DFT results

orthorhombic La3GaSi3 (lanthanum gallium silicide) (Imm2) was studied in r²SCAN, where its density equals 5.52 g/cm³, its energy above competing phases equals 7 meV/atom, its cohesive energy equals 4.89 eV/atom and its states at Fermi level equals 0.46 per eV per atom.